DFT results

the Al1 In1 O3(112̄0) surface (space group R3c) (10.3 Å film) was studied in PBEsol, where its mean distance to the nearest neighbour equals 1.917 Å, its distance between the film's outermost nuclei equals 9.546 Å and its shortest distance between two atoms equals 1.814 Å.